Computed values

crystal & space group & system & lab value & theory & remark & result \\
\hline
Y2AlN3 & R3 & - & - & PBE & doubtful: it includes the strain energy of another functional's geometry & formation enthalpy -1.3 eV per atom \\
zinc blende AlAs & - & Be_Al, 1 in 27 & undoped AlAs (zincblende, F-43m): band gap 2.23 eV (0 K) & PBE & - & calculated maximum gap around the Fermi energy 1.466 eV; calculated electronic gap between occupied and empty levels 0.000 eV \\
BaHgPb & C2/m & - & - & PBEsol & - & average volume per atom 32 A^3/atom \\
In & - & (0001) film, about 14 Å thick, with Ag for the outermost In & - & PBEsol & doubtful & near-Fermi-level density of states (DOS, window half-width ≈ 0.2 eV) 0.328 states/eV per atom \\
W2S3Te & Pmn21 & sheet, 2 layers & - & PBE+D3(BJ) & - & cleavage energy 0.6 J/m² \\
ordered Ta₀.₅Nb₀.₅N & Amm2 & (100) surface plane, 13.3 Å film & - & PW91 & doubtful: it includes the strain energy of another functional's geometry & surface formation energy 3.0 J/m² \\
BTaO₄ & I4₁/amd & (110) surface plane, 13.2 Å film & - & PBE & - & ionization potential 8.0 eV \\
rutile MoO₂ & P4₂/mnm & - & - & RPBE & doubtful: the run may have ended in a false, metastable or unconverged electronic or spin state & near-Fermi-level density of states (DOS, window half-width ≈ 0.2 eV) 1.201 states/eV per atom; largest atomic spin magnetic moment 0.005 Bohr magnetons \\
PbSbAsO6 & P312 & (11-20) surface, 10.4 Å film & - & PBE & - & surface formation energy 0.7 J/m² \\
HfZrTi₆O₁₆ & Pmmm & - & - & PBEsol & - & average volume per atom 11 A^3/atom \\
TlSbO₂ & P4mm & Zn_Tl, under -2.25% of biaxial strain in the (001) plane (on the ordered crystal's own axes), 25% Zn & - & revTPSS & - & calculated maximum gap around the Fermi energy 0.500 eV; calculated electronic gap between occupied and empty levels 0.000 eV \\
ordered Ba₀.₅Sr₀.₅Cl₂ & P4/mmm & - & - & LDA & - & calculated band gap 4.9 eV \\
karrooite (MgTi₂O₅) & - & (001) surface plane, 10.1 Å film & bulk MgTi2O5 (pseudobrookite, Cmcm): band gap 3.4 eV & PBE & - & calculated band gap 2.2 eV \\
Sn₂BiNbO₆ & R3 & sheet, 1 layer & - & r²SCAN+rVV10 & - & hole effective mass (harmonic mean over directions) 2.397 m_e \\
NiAs₂ & - & (111) film, about 10 Å thick, with Sb for the outermost As & - & PBEsol & - & workfunction 4.5 eV \\
Ga₂AlP₃ & I-4m2 & (100) surface plane, 7.7 Å film & - & PBEsol+D3(BJ) & - & ionization potential 5.5 eV \\
tetragonal SiS2 & I-42d & (110) surface, 11.4 Å film & - & PBE & doubtful: it includes the strain energy of another functional's geometry & surface formation energy 0.6 J/m² \\
CoNiSi4 & I41/amd & (110) surface, 5.7 Å film & - & r2SCAN & - & calculated band gap 0.0 eV \\
AgNiSn2 & P-3m1 & (10-10) surface, 7.2 Å film & - & PBE & doubtful: the k-mesh, or the interpolation on it, may be too coarse & near-Fermi-level density of states (DOS, window half-width ≈ 0.2 eV) 0.660 states/eV per atom \\
TiWGe2Si2 & C2 & (100) surface, 4.2 Å film & - & r2SCAN & doubtful: it includes the strain energy of another functional's geometry & surface formation energy 1.4 J/m² \\
vacancy-ordered double perovskite Cs₂SnCl₆ & - & (111) surface plane, 17.9 Å film & - & PET-OMAD-S (machine-learned potential) & - & surface formation energy 0.1 J/m² \\
MoN & P6₃/mmc & neutral V_Mo (site 1 of 2), under -0.8% of biaxial strain in the (0001) plane, 32-atom cell & - & r2SCAN & - & near-Fermi-level density of states (DOS, window half-width ≈ 0.4 eV) 0.337 states/eV per atom \\
ordered NiP₀.₅As₀.₅ & C2/m & (010) surface plane, 8.7 Å film & - & PBEsol & - & near-Fermi-level density of states (DOS, window half-width ≈ 0.2 eV) 0.470 states/eV per atom \\
MgAl₂H₈ & P-3m1 & sheet, 3 layers & - & PBE+D3(BJ) & - & ionization potential 7.7 eV \\
Nb₂WCN₂ & Amm2 & neutral V_N (next to 2 Nb and 4 W), 30-atom cell & - & r2SCAN & - & near-Fermi-level density of states (DOS, window half-width ≈ 0.4 eV) 0.292 states/eV per atom \\
MoZn7 & Fm-3m & Li substituting for Zn (next to 12 Zn), 1 in 28 & - & PET-OMat-S (machine-learned potential) & - & ΔE_sub -1.0 eV \\
ordered Ga₁.₅Al₀.₅O₃ & Cm & - & - & PBEsol & - & mean separation ⟨d⟩ between gallium and its 4 closest neighbors 1.883 Å \\
CaZrPt₆ & P4/mmm & - & - & PBE & - & near-Fermi-level density of states (DOS, window half-width ≈ 0.4 eV) 0.613 states/eV per atom \\
Ni₂CuAl₃ & Cmmm & neutral Cu_Ni, 24-atom cell, from the pure elements & - & PET-OMat-S (machine-learned potential) & - & defect formation enthalpy ΔHf 0.9 eV \\
InGa5AsSb5 & Cm & - & - & LAK & - & hole effective mass (harmonic mean over directions) 0.071 m_e \\
Sc2PBr3 & P4/mmm & S substituting for P, 1 in 4 & - & PET-OMAD-S (machine-learned potential) & - & ΔE_sub -1.8 eV \\
TbLaTe₆ & Amm2 & sheet, 2 layers & - & r2SCAN & not the ground state & total magnetic moment per atom 0.7 μB per atom \\